Simulation summary

formula & symmetry & case & theory & remark & result \\
\hline
surface-hydroxylated m-HfO2(-111) (2.3 OH_t and 2.3 OH_br per nm²) & - & Cl atom (in Cl3Hf; bonded to Hf, and to Hf of the surface; one of 2 alike) of reacted HfCl4 (split into Cl3Hf (on Hf and O) and Cl (on Hf)), surface coverage 0.76 nm⁻² & PBEsol ΔSCF on r2SCAN+rVV10 geometries & its lab check passed, but had no case like this; other products may be lower & chlorine 2p3/2 ionisation energy referred to the adsorbate-free surface's vacuum level after calibration against a single measured line 203.84 eV \\
amorphous SiO2 with 4.1 OH per nm² & - & reaction Mo(C6H6)2 → Mo(C6H6)* + C6H6, 1.45 nm² cell & HSE06-D3(BJ)//r2SCAN+rVV10 & not checked against measurements; a structure isn't fully relaxed; one patch of a glass that a learned potential made; the slab has a lower form & reaction energy from the separated reactants to the separated products 2.09 eV \\
Rh3LuB2 & P6/mmm & - & TASK & not checked against measurements & ballistic conductance per unit area across the (0001) plane 0.979 ×10¹⁵ S/m²; ballistic conductance per unit area across the (10-10) plane 0.320 ×10¹⁵ S/m²; ballistic conductance per unit area across the (11-20) plane 0.325 ×10¹⁵ S/m²; ballistic conductance per unit area across the (10-11) plane 0.834 ×10¹⁵ S/m²; mean ballistic G/A, averaged over all planes 0.595 ×10¹⁵ S/m² \\
Cu(100) surface carrying 1.0 adsorbed oxygen atoms per nm², with no termination before adsorption & - & cell area 1.01 nm² & r2SCAN+rVV10 & - & mean atoms-in-molecules (AIM) charge by Bader partitioning for added O with Cu coordination number 4 -1.08 e; mean O-Cu bond length for added oxygen bonded to 4 Cu 1.965 Å \\